Computed values

rev-vdW-DF2 gives the band of the O-H stretch of weakly hydrogen-bonded OH bonded to Si (the lower in wavenumber of 2 such; one mode per cell) at the reacting site before the step O-HfI3* + H2O → O-HfI2(OH)* + HI (earlier: HfI4 binds at O-H and loses I as HI) on α-cristobalite SiO2(101) with 4.9 single silanols per nm² (1.6 nm² cell) a mean length of the stretching bonds of 0.977 Å.

r²SCAN+rVV10 gives the band of the symmetric N-H stretch of weakly hydrogen-bonded NH2 bonded to Si (3 modes per cell) at the reacting site before the step N-H* + RuCp2 → N-Ru(C5H5)* + CpH on β-Si₃N₄(0001) surface terminated with 6.0 NH₂ and 6.0 NH per nm² (1.5 nm² cell) a mean length of the stretching bonds of 1.011 Å, a Cartesian force constant between the bond's two atoms (along the bond) of 41.8 eV/Å² and a hydrogen-bond length from H to N of 2.24 Å.

r²SCAN+rVV10 gives the band of the antisymmetric W-C stretch of C bonded to O and three W (mixed with the skeletal bend at C bonded to O and three W; the lower in wavenumber of 2 such; one mode per cell) at the reacting site after the step Mo(CO)6 → Mo(CO)5* + CO* on bare W(110) (1.1 nm² cell) (remark: the product may have lower forms) a mean length of the stretching bonds of 2.356 Å, a Cartesian force constant between the bond's two atoms (along the bond) of 4.0 eV/Å² and a share of the named motion in the band of 38 %.

GGA-PBEsol predicts that the band of the Ga-O stretch of OH bonded to Ga (the lower in wavenumber of 2 such; one mode per cell) at the reacting site before the step O-GaMe2* + H2O → O-GaMe(OH)* + CH4 (earlier: GaMe3 binds at O-H and loses Me as CH4) on amorphous InGaZnO4 with 6.9 OH per nm² (1.2 nm² cell) (remark: one small patch, and a learned potential made the glass) has a mean length of the stretching bonds of 1.826 Å.

GGA-PBEsol gives the band of the antisymmetric C-H stretch of CH3 bonded to three Ru (2 modes per cell) at the reacting site after the step InMe3 → InMe2* + Me* on bare ruthenium (0001) substrate (1.0 nm² cell) (remark: the product may have lower forms) a mean length of the stretching bonds of 1.133 Å.

GGA-PBEsol gives the band of the Si-H stretch of SiH bonded to three Si (the highest in wavenumber of 3 such; one mode per cell) at the reacting site after the step Si-H* + Ir(acac)3 → Si-Ir(acac)2* + Hacac on H-passivated Si(100)-2×1 surface made up of H–Si–Si–H dimers (1.2 nm² cell) (remark: the product may have lower forms) a mean length of the stretching bonds of 1.499 Å.

GGA-PBEsol gives the band of the C-C stretch of CH3 bonded to C (mixed with the rock of CH3 bonded to C; the higher in wavenumber of 2 such; one mode per cell) at the reacting site after the step O-H* + Ru(EtCp)(dmpd) → O-Ru(EtCp)* + Hdmpd (dmpd = 2,4-dimethylpentadienyl) on hydroxylated m-HfO₂(1̄11) with 2.3 terminal and 2.3 bridging OH groups per nm² (1.3 nm² cell) (remark: the product may have lower forms) a mean length of the stretching bonds of 1.519 Å.